Q: What does r²SCAN+rVV10 give for a loss peak (mostly the O-H stretch of weakly hydrogen-bonded OH bonded to Si; the higher in wavenumber of 2 such) in the infrared difference spectrum (after less before, reacting groups only, field normal to the surface, 20 cm-1 line width) of the step O-H* + Hf(MeCp)2Me(OMe) → O-Hf(MeCp)2Me* + MeOH on α-cristobalite SiO2(101) surface with 4.9 single silanol groups per nm² (A_cell = 1.6 nm²) (remark: not checked against measurements; the product may have lower forms)?
A: The IR band strength lost per cell, taken as that of one line with the same peak amplitude is 10 km/mol.